Computed values

Q: What does harmonic transition-state theory on r2SCAN+rVV10//rev-vdW-DF2 give for the reaction CH2C* → CHC* + H* on Rh(111) (remark: the same calculation in rev-vdW-DF2 missed its lab check on barriers; the slab's lower magnetic state isn't used)?
A: The log₁₀ of the forward rate constant k$_f$ (s⁻¹) at 200 °C is 2.6, the log₁₀ of the forward rate constant k$_f$ (s⁻¹) at 300 °C is 4.5, the log₁₀ of the forward rate constant k$_f$ (s⁻¹) at 400 °C is 5.8 and the common logarithm of the rate constant of the back reaction in s⁻¹ per site, at 300 °C and unit coverages is 5.2.

Q: What does r2SCAN+rVV10 on rev-vdW-DF2 geometries give for an ordered monolayer of the thiol C8H18S (R-SH → RS* + H*, R = octyl, H* on a surface anion) on clean ($\bar{1}$11) surface of monoclinic ZrO$_2$ (2.25 × 10¹⁴ molecules/cm², 1 per cell) (remark: not checked against measurements)?
A: The reaction energy per molecule relative to the uncoated surface and gas-phase molecules (negative = favorable) is -2.29 eV.

Q: What does LAK + Boltzmann transport with a constant mean free path give for Li$_2$AuGa (F$\bar{4}$3m) (r²SCAN geometry) (remark: not checked against measurements)?
A: The transverse orbital magnetoresistance ratio averaged over three axes for field times mean free path of 100 T nm is 0.37 %, the transverse orbital magnetoresistance ratio averaged over three axes for field times mean free path of 1000 T nm is 15 %, the orbital Δρ/ρ (B ∥ I, three-axis average, Bℓ = 100 T nm) is 0.29 % and the orbital Δρ/ρ (B ∥ I, three-axis average, Bℓ = 1000 T nm) is 9.0 %.

Task: estimate the ωB97M-V/SMD//B3LYP-D4 result for the reaction of the HF$_2$⁻ anion with SiH(OH)$_2$–GeH$_3$ (model compound for SiGe) that cleaves the Si–Ge linkage in water (3 additional explicit water molecules, 1 M etchant, associative mechanism) (remark: this method missed its lab check).
Answer: Gibbs free energy of the reactant complex relative to the separated reactants at 25 °C 11.6 kJ mol⁻¹, Gibbs energy of activation Δ‡G for TS1 measured from the isolated reactants (formation of the Si-F bond, 25 °C) 45.6 kJ mol⁻¹, free energy of intermediate 1 (adduct) at 25 °C with respect to the separated reactants 22.0 kJ mol⁻¹, Gibbs energy of the Si–Ge cleavage transition state (TS2) at 25 °C measured from the reactants at infinite separation 32.3 kJ mol⁻¹, Gibbs free energy of the second intermediate (bond cleaved, new group on the central atom) relative to the separated reactants at 25 °C 8.5 kJ mol⁻¹ and ΔG(separated reactants → TS3) at 25 °C with 3 H transfers in TS3 18.0 kJ mol⁻¹

Q: What does r2SCAN give for antimony-doped HfO$_2$ in the polar Pca2_1 phase, Sb on 18.8% of cation sites with compensating V_O on 4.69% of O sites (unstressed, one Hf$_{26}$Sb$_6$O$_{61}$ special quasi-random structure, single-domain, long axis labelled 1, positive 3 along the polarization relative to the fluorite parent phase) (remark: not checked against measurements)?
A: The piezoelectric constant e$_{33}$ is -1.07 C/m2, the piezoelectric constant e$_{31}$ is -2.11 C/m2, the piezoelectric constant e$_{32}$ is -1.44 C/m2, the piezoelectric constant e$_{15}$ is -0.53 C/m2 and the piezoelectric constant e$_{24}$ is 0.32 C/m2.

Q: What does rev-vdW-DF2 give for one F atom replacing one Al atom 5.4 Å under the Al-terminated (110) face of Al$_3$Ti (F shifts off the site during geometry optimization) (remark: this method missed its lab check on pure metals)?
A: The E$_f$(F_Al) vs. HF(g) − 0.5 H$_2$(g) and solid Al is 2.00 eV.

Task: estimate the LAK on r2SCAN geometries result for a Ga atom (bonded to 5 O; 3.13 Å from the defect) at interstitial H (charge +1; as a hydroxyl; nearest metals Zn at 2.5 Å, Zn at 2.5 Å, Zn at 2.5 Å, In at 2.6 Å and Zn at 3.1 Å) in amorphous indium gallium zinc oxide with an atomic ratio of In:Ga:Zn = 1:3:6 (remark: such values missed their lab check; a learned potential made the glass).
Answer: ⁷¹Ga quadrupole coupling constant (C_Q) -20.0 MHz

Q: What does r2SCAN give for a Ga atom (neighbours O at 1.89, 1.90, 1.96, 1.97 and 2.05 Å; nearest metal Ga at 2.89 Å) in amorphous In-Ga oxide (In:Ga = 1:5) (defect-free, quenched sample 1) (remark: not checked against measurements; a learned potential made the glass)?
A: The initial-state Ga 1s core-level binding energy shift relative to the Ga average in the defect-free film is -0.06 eV.